Computed values

## ZrGe8Si3Se24 (P1)
r²SCAN+rVV10 results
magnetic moment: 0.00 μ_B/atom

## Ni15Zn12Al2As2 (R-3m)
r²SCAN results
remark: the magnetic order is undecided
magnetic moment: 0.06 μ_B/atom